Calculated properties

crystal  symmetry  system  functional  mean C–neighbor distance (6 nearest neighbors) [Å]
HfTiC2  C2/m, No. 12  -  DFT (PBE)  2.253
TaNbCN  Pmm2, No. 25  2 + 2 superlattice  DFT (r2SCAN)  2.244
Ti2Ta2CN  Cmm2, No. 35  2 + 2 superlattice  DFT (PBE)  2.137